Simulation summary

Within r2SCAN ΔSCF on r2SCAN+rVV10 geometries, a surface Ta atom (bonded to H and 5 N; 0.5 Å below the adsorbate-free surface's top heavy atom) beside reacted HI (split into I (on Ta) and H (on Ta)) on TaN(100) (cubic, clean, distorted) (areal coverage of 0.65 per square nanometer) (remark: its lab check passed, but had no case like this; the thin slab distorts; the surface is metastable, as it has a lower form; the slab is probably too thin, so it may be 0.4 eV off; other products may be lower) is found to have a tantalum 4f7/2 core-electron binding energy shift (ΔCEBE) from the same level in the substrate of -0.17 eV, an initial-state component of the Ta 4f7/2 binding energy shift with respect to the substrate line of -0.34 eV and a final-state term of ΔE<sub>B</sub>(Ta 4f7/2) relative to the substrate peak of 0.17 eV.
An O atom (neighbours Ga at 1.86 Å (which has 4 O), Zn at 1.91 Å (4 O), Zn at 1.91 Å (4 O); 2.39 Å from the defect) at an O vacancy holding one H (charge +1; as H on metal; the missing O was bonded to 2 Ga and 2 Zn; nearest metals Zn at 1.9 Å, Ga at 1.9 Å, Zn at 2.4 Å, Ga at 2.4 Å and Zn at 3.4 Å) in gallium zinc oxide (amorphous, 2 Ga per 1 Zn) was studied in LAK ΔSCF on r2SCAN geometries (remark: not checked against measurements; a learned potential made the glass; without the cell's charged background, about 0.2 eV higher per unit of positive charge), where its O 1s chemical shift in binding energy, referenced to the average of all O sites in the defect-free film equals -0.36 eV.
Within HISS, an O vacancy near the o-Hf<sub>0.5</sub>Zr<sub>0.5</sub>O<sub>2</sub>(100)/a-Al<sub>2</sub>O<sub>3</sub> interface (site 5.8 Å inside orthorhombic Hf<sub>0.5</sub>Zr<sub>0.5</sub>O<sub>2</sub>, counted from interface 2, coordinated to 2 Hf and 1 Zr) (remark: one site in one model; the same calculation in HSE06 missed its lab check) is found to have a thermodynamic transition level (+2/+1) with respect to the valence band maximum of orthorhombic Hf<sub>0.5</sub>Zr<sub>0.5</sub>O<sub>2</sub> of 4.33 eV and a thermodynamic transition level (+1/0) with respect to the valence band maximum of orthorhombic Hf<sub>0.5</sub>Zr<sub>0.5</sub>O<sub>2</sub> of 4.78 eV.
a V_O+NH defect near the interface of monoclinic-phase HfO<sub>2</sub>(001) on amorphous SiO<sub>2</sub> (0.2 Å from interface 1 in m-HfO<sub>2</sub>) was studied in r2SCAN (remark: one site in one model; a metastable level in HSE06; the same calculation in HSE06 missed its lab check), where its +1/0 transition energy with respect to the valence-band top of monoclinic HfO<sub>2</sub> equals 0.11 eV.
Within r2SCAN ΔSCF on r2SCAN+rVV10 geometries, a C atom (in C2H5Zn; bonded to 2 H, C and Zn) of reacted ZnEt2 (split into C2H5Zn (on Ta) and C2H5 (on Ta)) on clean Ta(110) surface (areal coverage of 0.81 per square nanometer) (remark: not checked against measurements; other products may be lower; a charge-transfer final state, so the main line may lie higher) is found to have a core-level C 1s binding-energy shift (relative to C bonded to 2 H, C and Zn in gaseous ZnEt2, after adding the adsorbate-free surface's work function) of -1.50 eV and a final-state (screening) part of the C 1s shift (relative to C bonded to 2 H, C and Zn in gaseous ZnEt2, after adding the adsorbate-free surface's work function) of -2.12 eV.
A Ge atom occupying a Zn lattice site in ZnTe (zinc telluride) (spin magnetic moments of 1 and 0 μB in charge states +1 and 0, respectively) was studied in HSE06, where its (+/0) level relative to the valence band maximum equals 0.84 eV and its (+/0) level's depth below the conduction band minimum equals 1.40 eV.
Within PBEsol ΔSCF on r2SCAN+rVV10 geometries, a surface Hf atom (bonded to 6 O, and to O of the adsorbate; 1.6 Å below the adsorbate-free surface's top heavy atom) beside reacted HCOOH (split into CHO2 (on Hf) and H (on N)) on aminated m-HfO<sub>2</sub>(001) with 3.8 bridging NH<sub>2</sub>/nm² and 3.8 bridging OH/nm² (areal coverage of 0.95 per square nanometer) (remark: its lab check passed, but had no case like this; the surface is metastable, as it has a lower form; other products may be lower; less sure for a transition metal in a compound) is found to have a hafnium 4f7/2 core-electron binding energy shift (ΔCEBE) from the same level in the substrate of 0.10 eV.
Within r2SCAN+rVV10, the removal of one surface atom as GeH4(g) on (100) surface of Si<sub>0.5</sub>Ge<sub>0.5</sub>, reconstructed p(2×2) with buckled dimers and initially bare, after adsorbing 13.1 H per square nanometre (1.23 nm² surface cell) (remark: not checked against measurements; a rebuilt layer, which a real surface needn't reach; an upper bound; one random arrangement of the alloy) is found to have an energy required for removal at the least strongly held site found, any ligands being taken from the surface of 0.75 eV.
Within HISS, a Cu atom occupying a Zn lattice site in zinc-blende ZnS (spin magnetic moments of 1 and 0 μB in charge states 0 and -1, respectively) (remark: such barriers missed their lab check, and real ones can be far lower) is found to have a ΔE<sub>b</sub> for h⁺ capture (Marcus), initial charge state -1 of 0.78 eV.
CrSi2 [P6222] (C40 structure, in tension along [10-10], other stresses relaxed) was studied in HSE06 on r2SCAN geometries (remark: the same calculation in r2SCAN missed its lab check), where its theoretical tensile strength (estimated at the strain of the r2SCAN stress peak) equals 28.2 GPa.
Within PBEsol ΔSCF on r2SCAN geometries, the N-Ti pair (N<sub>O</sub>–Ti<sub>Hf</sub>) in ordered Hf<sub>0.5</sub>Zr<sub>0.5</sub>O<sub>2</sub> [Pc] (polar orthorhombic phase, Hf and Zr in alternate (001) planes, charge -1, on the O site with 2 Hf at 2.12 to 2.24 Å and 2 Zr at 2.15 to 2.26 Å, atom: N with 1 Ti at 1.90 Å, 2 Zr at 2.15 to 2.26 Å and 1 Hf at 2.23 Å, part of the defect) (remark: such values missed their lab check) is found to have a N 1s binding energy minus that of nitrogen substituting for oxygen in charge state -1 of 0.27 eV.
Within r2SCAN, an O atom (bonded to 4 In; 3.24 Å from the defect) at interstitial H (charge +1; as a hydroxyl; nearest metals Ga at 2.4 Å, Ga at 2.6 Å, Ga at 2.6 Å, In at 2.6 Å and In at 2.9 Å) in amorphous In-Ga-Zn oxide (In:Ga:Zn = 3:2:1) (remark: not checked against measurements; a learned potential made the glass; without the cell's charged background, about 0.2 eV higher per unit of positive charge; with the core hole its sign may differ) is found to have an initial-state O 1s core-level binding energy shift relative to the O average in the defect-free film of -0.12 eV and an initial-state ΔBE(O 1s) vs. the same atom without the defect of 0.13 eV.